Task: estimate the r2SCAN ΔSCF on r2SCAN+rVV10 geometries result for a surface Al atom (bonded to 6 Ni and 4 Al, and to Se of the adsorbate; level with the adsorbate-free surface's top heavy atom; one of 2 alike) beside reacted H2Se (split into Se (on Al and Ni) and 2 × H (on Ni)) on clean NiAl(110) slab (adsorption density 1.08 nm⁻²) (remark: its lab check passed, but had no case like this; its calibration, in a metal, may not carry over; other products may be lower).
Answer: core-level Al 2p3/2 binding energy (from the Fermi level, calibrated to one measured line) 72.78 eV

Q: What does r2SCAN ΔSCF on r2SCAN+rVV10 geometries give for a surface Al atom (bonded to 6 Ru and 3 Al, and to C and W of the adsorbate; 0.1 Å below the adsorbate-free surface's top heavy atom) beside intact adsorbed W(CO)6 on clean RuAl(110) slab (adsorption density 1.00 nm⁻²) (remark: its lab check passed, but had no case like this; its calibration, in a metal, may not carry over; at best metastable, as a reacted form is lower)?
A: The core-level Al 2p3/2 binding energy (from the Fermi level, calibrated to one measured line) is 72.21 eV.

Task: estimate the PBEsol ΔSCF on r2SCAN+rVV10 geometries result for a surface Al atom (bonded to 5 O; 1.5 Å below the adsorbate-free surface's top heavy atom) beside reacted SiMe2(NMe2)2 (split into C4H12NSi (on Al and O) and C2H6N (on Al)) on clean (0001) face of Al₂O₃ in the alpha phase (adsorption density 0.73 nm⁻²) (remark: its lab check passed, but had no case like this; its calibration, in a metal, may not carry over; other products may be lower).
Answer: core-level Al 2p3/2 binding energy (from the vacuum level of the adsorbate-free surface, calibrated to one measured line) 78.67 eV

Q: What does r2SCAN ΔSCF on r2SCAN+rVV10 geometries give for an Al atom (in C2H6Al; bonded to 2 C, and to 2 F of the surface) of reacted AlMe2Cl (split into C2H6Al (on Al and F) and Cl (on Al)) on AlN(0001) with 3/4 ML of F (1 ML = one per top-layer Al atom) (adsorption density 1.00 nm⁻²) (remark: its lab check passed, but had no case like this; the slab has an unscreened polarization field; the slab's own field lowers the top's lines by roughly 0.55 eV against the substrate's; its calibration, in a metal, may not carry over; other products may be lower)?
A: The core-level Al 2p3/2 binding energy (from the vacuum level of the adsorbate-free surface, calibrated to one measured line) is 81.49 eV.